Calculated properties

S₃TeZr₅ (space group Cm, No. 8) by PET-OMat-S (machine-learned potential) => isotropic aggregate V_S 2.719 km s⁻¹, Debye characteristic temperature from elastic data 324.0 K
La₆AlCrO₂ (lanthanum aluminum chromium oxide) (space group Fm3̄m, No. 225) by MACE-MPA-0 (machine-learned potential) => isotropic aggregate V_S 2.186 km s⁻¹, Debye characteristic temperature from elastic data 245.4 K
Co₂Fe₆Ni₂PdPt (space group Cm, No. 8) by EAM (force field) => isotropic aggregate V_S 2.040 km s⁻¹, Debye characteristic temperature from elastic data 300.3 K
CdHg₄S₃Se₂ (space group C2, No. 5) by Stillinger-Weber (force field) => isotropic aggregate V_S 1.817 km s⁻¹, Debye characteristic temperature from elastic data 204.0 K
Ba3SrTa4Ir4 (space group I4mm) by PET-MAD-S 1.6 (machine-learned potential) => isotropic aggregate V_S 1.690 km s⁻¹, Debye characteristic temperature from elastic data 183.3 K
TiRuIr2O8 (space group Imm2) by r²SCAN => isotropic aggregate V_S 3.422 km s⁻¹, Debye characteristic temperature from elastic data 521.2 K
Hf₄Nb₃WC₆ (hafnium niobium tungsten carbide) (space group P1, No. 1) by PET-OMAD-S (machine-learned potential) => isotropic aggregate V_S 3.613 km s⁻¹, Debye characteristic temperature from elastic data 506.6 K
Cu₄HgSe₆Sn₂Te₂Zn (space group Cm, No. 8) by SevenNet-0 (machine-learned potential) => isotropic aggregate V_S 1.408 km s⁻¹, Debye characteristic temperature from elastic data 159.6 K